Crystal, System, Functional, Recoil atom kinetic energy after 7.73 fs [eV], Recoil atom kinetic energy after 10.28 fs [eV], Recoil atom kinetic energy after 15.45 fs [eV], Recoil atom kinetic energy after 23.46 fs [eV], Recoil atom kinetic energy after 35.01 fs [eV], Recoil atom kinetic energy after 51.55 fs [eV]
Sb2Te3, "recoiling Te atom, tetradymite structure, bonded to 6 Sb, 140-atom cell at 0 K, at r2SCAN+rVV10's lattice, kicked along [0.07 -1 0.93 0.13], 47° from pointing at a bonded neighbour, on a line that passes 1.9 Å from the Te atom 4.0 Å ahead, one trajectory after a recoil of 13.1 eV", r2SCAN molecular dynamics, 12.85, 12.66, 12.10, 10.86, 8.70, 6.35